DFT results

Compound & Symmetry & Case & Theory & Remark & min. optical phonon freq. at Γ (imag. as negative) [cm⁻¹] \\
\hline
trigonal S & P3_221 & -3% uniaxial strain along [1-100] & PBE+D3(BJ) & - & 137.9 \\
trigonal CdHgZn2S4 & P3m1 & - & SevenNet-0 (machine-learned potential) & - & 31.77 \\
cubic Sr6N2BiSb & Fm-3m & - & DFT-PBE & - & 31.77 \\
α-cristobalite-like CO2 & P41212 & - & DFT (LDA) & - & 174.2 \\
cubic Li2O & Fm-3m & +2% biaxial strain in the (111) plane & PET-MAD-S 1.6 (machine-learned potential) & - & 419.6 \\
tetragonal TaTiN2 & P4/mmm & +2.4% biaxial strain in the (001) plane & DFT (LDA) & - & 143.6 \\
tetragonal Ba2FeNbO6 & P4/mmm & - & PET-OMat-S (machine-learned potential) & not the ground state & -104.3 \\
monoclinic BaSeS & Cc & - & DFT (LDA) & - & 57.05 \\
CdZnSSe & P3m1 & -1.2% biaxial strain in the (0001) plane & Stillinger-Weber (force field) & - & 89.72 \\
GeNbO3 & Amm2 & - & SevenNet-0 (machine-learned potential) & - & -139.7 \\
LiZnP & F-43m & +2% biaxial strain in the (001) plane & DFT-PBE & - & 210.9 \\
Ga2AsCl & Pmn21 & +2% biaxial strain in the (001) plane & DFT-PBEsol & - & 47.52 \\
hexagonal VNbN2 & P6_3/mmc & - & DFT-PBE & - & 137.8 \\
monoclinic Mo4Se4TeS3 & Cm & - & PET-OMAD-S+D3(BJ) (machine-learned potential) & - & 33.50 \\
CuPt-ordered In2PAs & R3m & +3% biaxial strain in the (0001) plane, other dimensions held & PW91 & - & 50.10 \\
NaLiFe2As2 & P4mm & - & MACE-MPA-0 (machine-learned potential) & - & 93.92 \\